Task: estimate the r²SCAN+rVV10 result for a 5-layer stack of BN in Ab Ba Ab Ba Ab stacking (sites lettered from the bottom, anions in capitals) (remark: not checked against measurements).
Answer: valence band edge Ev relative to the upper vacuum level (at fractional position 0.93 along the line from Γ to K) -6.082 eV, projected weight of the highest-energy valence band state on layer 1 from the bottom 13 %, projected weight of the highest-energy valence band state on layer 2 from the bottom 24 %, projected weight of the highest-energy valence band state on layer 3 from the bottom 26 %, projected weight of the highest-energy valence band state on layer 4 from the bottom 24 % and projected weight of the highest-energy valence band state on layer 5 from the bottom 13 %

Task: estimate the LDA result for a 4-layer stack of WS2 in AbA BcB CbC AcA stacking (sites lettered from the bottom, anions in capitals) (remark: not checked against measurements).
Answer: VB edge position relative to E_vac on the upper side -5.242 eV and energy of the conduction band bottom with the top-side vacuum level set to zero -4.244 eV